First-principles data

| compound | symmetry | system | method | remark | calculated E_g [eV] | experimental value |
|---|---|---|---|---|---|---|
| zirconium(IV) sulfide | R3̄m, rhombohedral | ε_biax = +1% in the (0001) plane, all other strains zero | r²SCAN | - | 1.30 | unstrained ZrS2 (P-3m1): band gap 1.82 eV |
| Cu₃Ir₂Mo₃ | Amm2, orthorhombic | - | HSE06 | - | 0.00 | - |
| Cu₂SeSnTe₃Zn | Cm, monoclinic | ε_biax = +3% in the (001) plane | HSEsol | doubtful | 0.41 | - |
| InGaO3 | Cmc21 | -0.75% uniaxial strain along [100] | r²SCAN+D4 | - | 2.29 | unstrained InGaO3 (β-Ga2O3 type, C2/m): band gap 3.3 eV (approximate) |
| Nb3GaC2 | P63/mmc | - | HSE06 | - | 0.00 | - |
| Al₂AsInP₂ | I4̄m2, tetragonal | uniaxial [110] strain of -2.4% | HSE06 | - | 1.97 | - |
| Cr₃N₂ | R3̄m, rhombohedral | uniaxial [11̄00] strain of -2.4% | HSE06 | - | 0.00 | - |
| AlLaMgMn₂ | I4̄m2, tetragonal | - | PBEsol | - | 0.00 | - |
| ottemannite tin sesquisulfide | - | - | DD-RSH-CAM+SOC | - | 1.34 | band gap 1.09 eV |
| Fr6Te2SeS | P3 | - | HSE06 | - | 2.19 | - |
| AsGaS₄ | I4̄, tetragonal | at the lattice parameters of AlAsS₄ | mBJ | - | 2.69 | - |
| CaSe₃SnSr₂Te | Pm, monoclinic | - | HISS | - | 2.53 | - |